alpha-quartz SiO₂ (P3₂21, trigonal), nearest-neighbor C_Si–C_Si pair | HSE06 (remark: the host may rearrange around C_Si–C_Si(-2); some electrons of C_Si–C_Si(-2) may be the host's own; shallow levels aren't counted) | minimum stable charge -2 e
AlSrF₅ (P2₁/c, monoclinic), O_F defect, at (0.37, 0.01, 0.78) on a 4e lattice site | r2SCAN with HSE06 band edges | emission linewidth at 300 K for electron capture by the 0 charge state 0.94 eV